At the PBEsol level, SnSi₃C₂Ge₂ in Amm2 shows a density of states within about 0.2 eV of the Fermi energy of 0.218 states/eV per atom.
According to rev-vdW-DF2, FeNbSe4 in P-6m2 (-0.75% uniaxial strain along [11-20]) has a density of states within about 0.2 eV of the Fermi energy of 0.724 states/eV per atom, a near-E_F spin polarization of -15.01 %, a largest local magnetic moment (spin contribution) of 1.570 Bohr magnetons, a strain energy E_s of 0.465 meV per atom and a uniaxial tensile stress (negative in compression) of -0.910 GPa.
According to LDA (VWN), a two-dimensional (2D) nanosheet of MoReSe₄ has a density of states within about 0.2 eV of the Fermi energy of 0.474 states/eV per atom.
According to PBEsol, NbMnB in Fmmm has a density of states within about 0.2 eV of the Fermi energy of 0.790 states/eV per atom, a near-E_F spin polarization of 5.15 % and a largest local magnetic moment (spin contribution) of 0.857 Bohr magnetons.
At the r2SCAN level, TiVSi₂ in Immm shows a density of states within about 0.2 eV of the Fermi energy of 0.557 states/eV per atom and a Fermi velocity averaged over the Fermi surface of 4.592 10⁵ m/s.
According to PBEsol, AgCuNiSn in F4̄3m has a density of states within about 0.2 eV of the Fermi energy of 0.391 states/eV per atom and a Fermi velocity averaged over the Fermi surface of 8.457 10⁵ m/s.
According to PBE, V3Co2NiSi3 in P3m1 (-0.8% uniaxial strain along [1-100]) has a density of states within about 0.2 eV of the Fermi energy of 0.538 states/eV per atom, a near-E_F spin polarization of 14.11 %, a largest local magnetic moment (spin contribution) of 0.254 Bohr magnetons, a strain energy E_s of 0.597 meV per atom and a uniaxial tensile stress (negative in compression) of -1.791 GPa.
At the AM05 level, RbMoRuAs₂ in I4̄m2 (+2.4% uniaxial strain along [110]) shows a density of states within about 0.2 eV of the Fermi energy of 0.639 states/eV per atom.